Crystal & System & Theory & d(Ti–I) of the breaking bond [Å] & MBO of the breaking Ti–I bond & d(H–O) of the breaking bond [Å] & MBO of the breaking H–O bond & Forming Ti–O bond length [Å] & Forming-bond Ti-O Mayer BO \\
\hline
first-order saddle point on the gas-phase protolysis pathway from TiI4 + CH3CH2OH to Ti(CH3CH2O)I3 + HI & on the singlet potential energy surface & ωB97X-D3(BJ) & 3.12 & 0.43 & 1.35 & 0.24 & 1.85 & 0.82 \\